tetragonal CuAl2 (copper dialuminide) (I4/mcm, no. 140), pair made of a copper monovacancy and the fluorine interstitial | RPBE + defect scattering theory (remark: not checked against measurements; only metastable, as the same atoms are lower as a pair) | average residual resistivity per at.% over crystal directions, dilute limit 7.02 μΩ cm per at.%
monoclinic zirconium oxide (P21/c, no. 14), pair made of the hydrogen interstitial and a tantalum dopant on a zirconium site, lowest-energy structure taken separately for each charge | HSE06 hybrid DFT (remark: the supercell may bias an open shell's anisotropy; not checked against measurements) | formation energy shift per percent of tensile biaxial (001) strain, q = -1, at EF = EV -94 meV/% | dE^f/dε under [100] uniaxial tension, charge state -1, EF = EV -52 meV/%
4H-SiC (P63mc), C on Si's site next to F on C's site, on the hexagonal site of Si and the quasi-cubic site of C, and after taking an electron on the hexagonal site of C and the hexagonal site of Si, net spin 1 μB at charge -2 and 0 μB at charge -3, in a metastable form at charge -3 | DD-r2SCAN (remark: one charge is never the lowest (negative U); such values missed their lab check) | emission FWHM at 0 K for hole capture in charge state -3 0.35 eV
the gas-phase dissociative electron attachment e⁻ + As(NH2)(NHtBu)2 → As(NHtBu)2⁻ + NH2 | B2GP-PLYP-D3(BJ)//ωB97X-D3(BJ) (remark: not checked against measurements) | thermochemical threshold at 0 K 2.10 eV
clean GaAs(001) with the β2(2×4) reconstruction, neutral Cd atom on Ga's site, 2.55 nm² supercell | r2SCAN+rVV10 (remark: a carrier lies partly on the slab's underside) | mean length of the Cd atom's bonds to the host (in the second atomic layer (a fourfold site)) 2.67 Å | mean length of the Cd atom's bonds to the host (in the second atomic layer (a threefold site)) 2.57 Å | ⟨d(Cd–host)⟩, layer 4 2.62 Å | mean bond length ⟨d(Cd–host)⟩ for Cd at a site in the 6th atomic layer 2.59 Å
initially clean amorphous HfO2 after adsorption of 7.5 HCl/nm², removal of one surface atom as HfCl4(g), 1.20 nm² supercell | HSE06//r2SCAN+rVV10 (remark: not checked against measurements; a rebuilt layer, which a real surface needn't reach; an upper bound; one patch of a glass that a learned potential made) | ΔE_rem (minimum over sites found, any ligands supplied by the surface) 1.31 eV
pristine Ru(0001) slab, band of the antisymmetric Ti-Cl stretch of Cl bonded to Ru and Ti (one mode per cell) at the reacting site before the step TiCl2* → TiCl* + Cl* (earlier: TiCl4 dissociates at its bond to Cl, then the fragment gives Cl to the face), 1.0 nm² surface cell | r2SCAN+rVV10 (remark: such values missed their lab check in r2SCAN+rVV10) | harmonic normal-mode frequency 384 cm⁻¹
α-quartz silicon(IV) oxide (P3221, no. 154), pair made of the lithium interstitial and a magnesium dopant on a silicon site, total magnetization (μB): 1 for q = +2, 2 for q = +1, metastable minimum for q = +1 | HISS (remark: it has rearranged away from the named sites; the same atoms are lower as another defect; a lower electronic state was found; such values missed their lab check) | vertical PL energy, conduction band electron captured by the defect at q = +2 2.08 eV | vertical photoionization energy for hole emission from charge state +2 6.90 eV
gas-phase ion-pair formation e⁻ + YH(NMe2)2 → YH(NMe2)⁻ + NMe2⁺ (rearranged) + e⁻ | B2GP-PLYP-D3(BJ)//ωB97X-D3(BJ) (remark: not checked against measurements) | thermochemical threshold at 0 K 8.72 eV
the aqueous equilibrium [Mn(CH2N5)(H2O)5]⁺ ⇌ [Mn(CH2N5)(OH)(H2O)4] + H⁺, ligand, in any protonation state: 5-aminotetrazolate | ωB97M-V/C-PCM//B3LYP-D4 with no outer waters and a literature proton hydration energy (remark: the same calculation in ωB97M-V/SMD missed its lab check) | negative base-10 logarithm of the acid dissociation constant at 25 °C 10.0
amorphous oxide with a metal composition of In:Ga:Zn = 1:4:1, O atom (bonded to 1 In, 1 Ga and 1 Zn; 3.42 Å from the defect) at an O vacancy (charge +2; the missing O was bonded to 1 In and 2 Ga; nearest metals Ga at 2.1 Å, In at 2.1 Å, Ga at 2.6 Å, Ga at 3.0 Å and In at 3.5 Å) | r2SCAN meta-GGA (remark: not checked against measurements; a learned potential made the glass; without the cell's charged background, about 0.2 eV higher per unit of positive charge; with the core hole its sign may differ) | initial-state O 1s core-level shift (CLS) from the mean O binding energy in the defect-free film -0.19 eV | O 1s BE shift (initial state only, same atom, defective minus pristine) 0.41 eV
WCl5_ad on the Si termination of tetragonal WSi2(112) already bearing I adatoms at an areal density of 5.6 nm⁻², supercell area of 1.24 nm² | rev-vdW-DF2 (remark: this method missed its lab check on clean surfaces; the surface itself rearranges; the layer rearranges into a higher form than its reference, and a lower one may exist; the layer has a lower arrangement that the search missed; may include a further rebuilding of the surface; it binds differently on the clean surface) | coverage-induced change in adsorption energy from the clean surface (positive if weaker) 2.36 eV
wurtzite cadmium(II) selenide (P63mc, no. 186), potassium interstitial | DD-RSH-CAM (remark: a lower state may be missing; this method missed its lab check) | upper limit of the stable charge-state range 1 e | lowest stable defect charge state 0.00 e
SiO2 on Si0.75Ge0.25(001) strained to Si, Si atom (bonded to 1 H at 1.48 Å, 2 O at 1.64 to 1.65 Å and 1 Si at 2.31 Å; bonded to the added H; 0.2 Å into the Si0.75Ge0.25 from the interface) at interstitial H (charge 0; spin moment 1 μB; 0.6 Å into the amorphous SiO2 from the interface) in a stack | PBEsol ΔSCF on HSE06 geometries (remark: atoms' shifts narrowly missed their lab check; one small model of the interface; the alloy is an ordered stand-in; includes a wider rearrangement of the stack; the frozen core made Si's shifts 12% too large in test molecules) | Si 2p core-level shift in the initial-state approximation, relative to the average for atoms inside the Si0.75Ge0.25 in the absence of the defect 0.62 eV | core-hole screening term in the silicon 2p photoemission shift from the mean line inside the Si0.75Ge0.25 before the defect is introduced 1.10 eV
reduced-density amorphous InGaZnO4 (ρ = 5.53 g cm⁻³), O atom (of those within 4 Å) whose 1s level changes most at an O vacancy holding one H (charge -1; with two electrons trapped on metals) | HSE06 ΔSCF on r2SCAN geometries (remark: not checked against measurements; a learned potential made the glass; some sites may ionize in a larger cell; some sites aren't minima in HSE06; some sites include a lasting rearrangement of the glass; most sites are probably less stable than at charge +1) | 1σ width of the O 1s core-level shift (CLS) distribution for 29 sites 0.57 eV
amorphous Ga-Zn-O with Ga:Zn = 1:5, Zn atom (neighbours O at 1.92, 1.95, 1.95 and 2.05 Å; nearest metal Ga at 3.06 Å; 5.05 Å from the defect) at an O vacancy holding one H (charge 0; as H on metal; the missing O was bonded to 4 Zn; nearest metals Zn at 2.0 Å, Zn at 2.0 Å, Zn at 2.1 Å, Zn at 2.3 Å and Zn at 3.5 Å) | r2SCAN meta-GGA (remark: a learned potential made the glass; it may ionize in a larger cell; this form is never the stable one in HSE06) | s-orbital spin population in the atom's PAW sphere 0.003 electrons | p-orbital spin population in the atom's PAW sphere 0.002 electrons | on-site d spin population (PAW sphere) 0.002 electrons